DFT results

Formula & Case & Theory & Remark & Result \\
\hline
substitutional nitrogen impurity (N_O) in an amorphous oxide of In and Ga in the atomic ratio 3:1 & at the position of a host O atom formerly bound to In (2.06 Å), In (2.07 Å) and In (2.10 Å) & HISS & a learned potential made the glass; not checked against measurements, and a related check on crystals missed; a single hole may be bound too weakly; one site in one model & effective correlation energy U 1.08 eV \\
gas-phase bond fission of HfFCl yielding HfF + Cl & - & ωB97M-V//ωB97X-D3(BJ) & not checked against measurements & bond dissociation energy at 0 K 5.02 eV \\
(010) YF3 & reaction Y* + F* + Hacac(g) → Y(acac)* + HF(g) at a top Y atom (originally bonded to 8 F), lateral cell area of 1.66 nm² & rev-vdW-DF2//r²SCAN+rVV10 & not checked against measurements & reaction energy of the ligand's uptake 0.02 eV \\
pristine Cu(100) & ordered monolayer of the thiol C12H23F3S (R-SH → RS* + ½ H2, R = 12,12,12-trifluorododecyl) & optB88-vdW on rev-vdW-DF2 geometries & not checked against measurements; without the metal adatoms that real thiolates bind; a small difference, which magnifies errors & reaction energy per added molecule (on going from 3.16 to 3.94 per nm², negative if favourable) -3.1 eV; reaction energy per added molecule (on going from 3.94 to 4.51 per nm², negative if favourable) -2.4 eV \\
bare Pt(111) surface & one impact of a neutral 6.8 eV Xe atom, incident at 30° from the normal, on a line that passes 0.61 Å from Pt at the top and 0.42 Å from Pt 2.3 Å below the top, slab at 0 K, at the moment of the greatest force on the projectile & r2SCAN & not checked against measurements; one trajectory, not a mean & potential energy (relative to the slab at rest and the projectile far away) 4.39 eV \\
single W atom on a pristine 2D GaSe sheet, one monolayer thick and freestanding & adsorption minimum, periodically repeated 64-atom sheet & HSE06+rVV10 on r²SCAN+rVV10 geometries & - & highest filled level relative to the vacuum (on the atom's side) -4.90 eV; lowest empty level relative to the vacuum (on the atom's side) -3.52 eV \\
gaseous BCl2(NHMe) & name: dichloro(methylamino)borane & ωB97M-V//ωB97X-D3(BJ) & not checked against measurements & adiabatic ionization energy 9.68 eV \\
reaction Ti(NH2)2(g) → Ti(NH2)(g) + NH2(g) & - & ωB97M-V//ωB97X-D3(BJ) & not checked against measurements & bond dissociation energy at 0 K 4.03 eV \\